With r2SCAN+rVV10 shifted to the HSE06 gap, we obtain for MnPt2Se6 (space group C2/m) a refractive index at 589 nm (along c) of 3.36, a refractive index at 589 nm (perpendicular to the bc plane) of 3.95 and a refractive index at 589 nm (along b) of 4.29. With DFT-r2SCAN, we obtain for Y2CoGa8 (space group P4/mmm) an interband ε2 (0.5 eV) of 42, an interband ε2 (0.75 eV) of 34, an interband ε2 (1 eV) of 44, an interband ε2 (1.25 eV) of 39, an interband ε2 (1.5 eV) of 35 and an interband ε2 (2 eV) of 31. Calculations on tetragonal CaRu₄P₃ (space group P4/mmm) with DFT-r2SCAN yield a mean Bader charge (Ca) of 1.40 e, a mean Bader charge (Ru) of -0.08 e and a mean Bader charge (P) of -0.36 e. With DFT-r2SCAN, we obtain for orthorhombic BaPd₆Ag₆ (space group Immm) a plasma frequency of 4.11 eV, a rms Fermi velocity of 5.91 ×10⁵ m/s, a resistivity times mean free path of 18.1 ×10⁻¹⁶ Ω m², a lowest plasma frequency of 3.68 eV, a highest plasma frequency of 4.44 eV and a resistivity times mean free path along best axis of 15.4 ×10⁻¹⁶ Ω m².